HISS gives interstitial O near the interface of amorphous Al2O3 on amorphous InGaZn4O7 (0.3 Å into the amorphous Al2O3 from interface 2, bonded to 3 Al at charge 0, bonded to 3 Al at charge -2) (remark: one site in one model; shallow levels aren't counted; the defect moves or rebonds away from this site) a stable charge state q at E_F = E_V (amorphous InGaZn₄O₇) of 0.00 e and a q at E_F = E_CBM of amorphous InGaZn₄O₇ of -2 e.